DFT results

hexagonal ZrO by MACE-MPA-0 (machine-learned potential) => max. Γ phonon freq. (computed cell) 525.3 cm-1
Zn$_{6}$S$_{3}$Se$_{2}$Te [P31m] by Stillinger-Weber (force field) => minimum optical phonon frequency ω$_{min}$ at the Γ point (imaginary modes negative) 92.45 cm-1
PbSnMgTe$_{3}$ [Imm2] by r²SCANh => calculated E$_{g}$ (direct) 1.371 eV
Hf2TiAg [P4/mmm] by r²SCAN => volume per atom 19.5 Å³/atom
In$_{3}$P$_{2}$As [I$\bar{4}$m2] by GGA-PBEsol (remark: without LO-TO splitting) => highest optical phonon frequency at Γ 315 cm-1
HfSiO$_{4}$ [P2$_{1}$/m] by MVS => calculated energy gap 6.02 eV; vs measured: HfSiO4 (amorphous): band gap = 6.0 eV
Cu$_{4}$S$_{3}$O [I$\bar{4}$2m] by PBEsol+DMFT => largest paramagnetic-state d-shell local moment at long times 0.007 μB, largest equal-time local magnetic moment of any d shell 0.405 μB, quasiparticle mass enhancement 1/Z 1.006
Zn3TaVO8 [Cmc21, #36] by r²SCAN (remark: doubtful) => electron effective mass 4.71 m₀